STe in P63mc, hexagonal by r²SCAN -> electronic density of states near the Fermi level (within about 0.2 eV) 0.342 states/eV per atom, average v_F 2.679 10⁵ m/s, relative total energy (P1 phase taken as zero) 441.0 meV per atom
MoNb in Imma, orthorhombic by PBEsol -> electronic density of states near the Fermi level (within about 0.2 eV) 0.592 states/eV per atom, average v_F 6.902 10⁵ m/s, Hill-averaged shear modulus G_H 86.66 GPa, polycrystalline Young's modulus (Hill) 231.1 GPa, ħω_p (directional average) 7.555 eV, ρ_0λ averaged over transport directions 7.094 10⁻¹⁶ Ω m²
Ti2Nb2C3 in I4/mmm by MS-B86bl -> electronic density of states near the Fermi level (within about 0.2 eV) 0.567 states/eV per atom
AgCa2Cd in P4/mmm, tetragonal, in the Ca2AgIn lattice by r²SCAN -> electronic density of states near the Fermi level (within about 0.2 eV) 0.730 states/eV per atom, average v_F 5.711 10⁵ m/s, ħω_p (directional average) 6.202 eV, basal-plane Drude plasma energy ħω_p 6.309 eV, unscreened plasma frequency along c 5.984 eV, ρ_0λ averaged over transport directions 10.17 10⁻¹⁶ Ω m²
As2BiY3 in P-3m1, trigonal, ε_biax = +1.6% in the (0001) plane, all other strains zero by r²SCAN+D3(BJ)-ATM -> electronic density of states near the Fermi level (within about 0.2 eV) 0.146 states/eV per atom, ΔE vs. the undeformed cell 7.026 meV per atom, average in-plane stress (σ_xx + σ_yy)/2 (tensile > 0) 2.578 GPa
HfMoTaW in Pm, monoclinic by r²SCAN+rVV10 -> electronic density of states near the Fermi level (within about 0.2 eV) 0.913 states/eV per atom, average v_F 4.460 10⁵ m/s
CoMoPt2 in P4/mmm, tetragonal by r²SCAN -> electronic density of states near the Fermi level (within about 0.2 eV) 0.555 states/eV per atom, average v_F 4.850 10⁵ m/s, spin polarization ratio near the Fermi energy -36.02 %, largest on-site spin moment 2.215 μ_B
In2Te in R-3m, rhombohedral, at p = 2 GPa by HISS+SOC -> electronic density of states near the Fermi level (within about 0.2 eV) 0.319 states/eV per atom
MgCaPt2Al2 in P-3m1 by PBEsol -> electronic density of states near the Fermi level (within about 0.2 eV) 0.400 states/eV per atom, Hill-averaged shear modulus G_H 38.03 GPa, polycrystalline Young's modulus (Hill) 98.34 GPa, elastic constant C11 183.8 GPa, elastic constant C12 82.64 GPa, elastic constant C13 50.27 GPa
AlGa2Ni2 in P-3m1, trigonal, +1% biaxial strain parallel to (0001) by r²SCAN -> electronic density of states near the Fermi level (within about 0.2 eV) 0.252 states/eV per atom, average in-plane stress (σ_xx + σ_yy)/2 (tensile > 0) 3.072 GPa
LaFe2Ge2 in I4/mmm, +0.8% uniaxial strain along [100] by TASK -> electronic density of states near the Fermi level (within about 0.2 eV) 0.641 states/eV per atom
PbSi4C4Sn in P3m1, on the lattice of GeSi4C4Sn by LDA -> electronic density of states near the Fermi level (within about 0.2 eV) 0.346 states/eV per atom
CuLuO2Y in I4mm, tetragonal by rev-vdW-DF2 -> electronic density of states near the Fermi level (within about 0.2 eV) 0.223 states/eV per atom
LaO2SbY in I4mm, tetragonal by HSE06 -> electronic density of states near the Fermi level (within about 0.2 eV) 0.131 states/eV per atom
Au2PtZn in P4mm, tetragonal, in the NiAu2Zn lattice by r²SCAN-L -> electronic density of states near the Fermi level (within about 0.2 eV) 0.261 states/eV per atom, average v_F 10.04 10⁵ m/s
In2SY2 in R-3m, rhombohedral, +1% biaxial strain parallel to (0001) by OFR2 -> electronic density of states near the Fermi level (within about 0.2 eV) 0.625 states/eV per atom